Calculated properties

[transition-state theory on HSE06-D3(BJ)//r2SCAN+rVV10] amorphous SiO2 with 4.1 OH/nm², bis(tert-butylimido)bis(dimethylamido)molybdenum adsorbed on a full inhibitor layer of trimethoxy(propyl)silane (bound by Si(nPr)(OMe)3 + H* → SiC5H13O2* + CH4O; 2.8 per nm²), 1.45 nm² surface unit cell (remark: not checked against measurements; one patch of a glass that a learned potential made; the slab has a lower form; with estimated vibrations): decadic logarithm of the molecular desorption rate constant in s⁻¹ at 150 °C = 11.4
[PBEsol on HSE06 geometries] Si2N2O (disilicon dinitride oxide) (Cmc2_1), hydrogen–nitrogen complex (H_i–N_O), charge -1, spin 1/2, about Cs symmetry, nucleus: Si with 4 N at 1.70 to 1.82 Å, with the most spin, mean of 2 alike (remark: this charge is never the stable one): ∫(ρ↑ − ρ↓) dV over the atom's Voronoi cell = 0.204 electrons